Computed values

Crystal; Space group; Case; Functional; Remark; Result
TiBi2FeO6; R3; neutral O vacancy (4-fold site), 30-atom cell; DFT-PBEsol; -; "density of states within about 0.4 eV of the Fermi energy 0.313 states/eV per atom; spin polarisation near the Fermi level -94.65 %; M_tot per cell 12 μ_B; maximum spin magnetic moment on a single atom 3.530 μ_B"
Ga4NPAs2; Pmm2, no. 25; N-site C (CN), sublattice concentration 1/4; DFT-PBEsol; -; density of states within about 0.4 eV of the Fermi energy 0.183 states/eV per atom
Ag2Au2Sr; I4/mmm, no. 139; Ag-site Li (LiAg), sublattice concentration 1/10; hybrid DFT (HSE06); -; density of states within about 0.4 eV of the Fermi energy 0.291 states/eV per atom
In6AsSb5; P4mm, no. 99; -; DFT (r2SCAN); -; density of states within about 0.4 eV of the Fermi energy 0.386 states/eV per atom
Nb3WSi2C6; P3m1; neutral C vacancy (site 1 of 6), 36-atom cell; DFT-PBEsol; -; density of states within about 0.4 eV of the Fermi energy 0.480 states/eV per atom
Ta2Nb2TiC5; R3m; -; DFT-PBEsol; -; density of states within about 0.4 eV of the Fermi energy 0.325 states/eV per atom
Pt7Ni; Fm-3m; -; LDA+U; doubtful: the cells may be in different spin or electronic states, so their differences needn't come from the stated change; "density of states within about 0.4 eV of the Fermi energy 1.287 states/eV per atom; spin polarisation near the Fermi level -24.55 %; maximum spin magnetic moment on a single atom 1.077 μ_B"
Cu4Ge2S2Te3Se; P1; -; DFT (r2SCAN); -; "density of states within about 0.4 eV of the Fermi energy 0.300 states/eV per atom; energy of mixing ΔE_mix (reference states: Cu2GeSSe2 and Cu2GeSTe2, both in space group Imm2) 7.978 meV/atom"